DFT results

the reactant complex of the gas-phase protolysis TaBr5 + (CH3)2NNH2 → Ta(CH3N(CH3)NH)Br4 + HBr, singlet by ωB97X-D3(BJ) → Ta–Br separation for the bond that undergoes scission in the reaction 2.48 Å, Ta-Br Mayer bond order (bond broken by the reaction) 1.11, H–N separation for the bond that undergoes scission in the reaction 1.02 Å, H-N Mayer bond order (bond broken by the reaction) 0.95, Ta-N bond distance (bond that forms during the reaction) 2.35 Å, bond order (Mayer) of the Ta–N bond formed on going from reactants to products 0.43
amorphous Si2N2O with 1.7 NH2, 3.4 OH and 3.4 NH per nm², B atom (bonded to 3 Cl, and to O of the surface) of intact adsorbed BCl3, coverage 0.85 per nm² by r²SCAN ΔSCF on r²SCAN+rVV10 geometries (remark: its lab check passed, but had no case like this; one small patch, and a learned potential made the glass; the surface is metastable, as it has a lower form; a bond of the surface opens) → B 1s binding energy (referenced to the vacuum level of the adsorbate-free surface, calibrated to one measured line) 197.17 eV
In-Ga-O in the amorphous phase (In:Ga at. ratio 1:5), O atom (bonded to 2 In and 1 Ga at 1.90 to 2.26 Å), defect-free, quenched sample 6 by LAK on r²SCAN geometries (remark: such values missed their lab check; a learned potential made the glass) → ¹⁷O C_Q 4.54 MHz
AlMe2(OiPr) adsorbed on bare Cu2O(111), coverage 0.81 per nm², intact by ωB97M-V//r²SCAN+rVV10 (remark: not checked against measurements; counts from the monomer, though the vapour can be largely dimers; at best metastable, as a reacted form is lower in r2SCAN+rVV10) → adsorption energy (negative if bound) -3.32 eV